DFT results

Compound & Symmetry & System & Functional & Remark & Result \\
\hline
h-BN & - & B–N complex (BN–NB), q = -1, S = 1/2, approximately C1 symmetry, experimental lattice & r2SCAN on HSE06 geometries & this charge is never the stable one & total spin population on the B atoms 0.90 electrons; total spin population on the N atoms 0.10 electrons \\
β-SiC & - & B–B complex (BC–BSi), 3C phase, net charge -1, total spin 1/2, approximate point group C3v & HSE & - & total spin population on the B atoms 0.60 electrons; total spin population on the C atoms 0.28 electrons; total spin population on the Si atoms 0.12 electrons \\
C & Fd-3m & B on C's site next to Be on C's site, charge 0, spin 1/2, about Cs symmetry & HSE & probably depends on the cell's size & total spin population on the B atoms 0.00 electrons; total spin population on the Be atoms 0.09 electrons; total spin population on the C atoms 0.91 electrons \\
rock-salt MgO & - & B–vacancy complex (BMg–VMg), 0 charge state, S = 1/2, symmetry close to Cs & DD-PBE0 on HSE06 geometries & HSE06, which gave the structure, may spread the hole too far & total spin population on the B atoms 0.00 electrons; total spin population on the Mg atoms -0.01 electrons; total spin population on the O atoms 1.01 electrons \\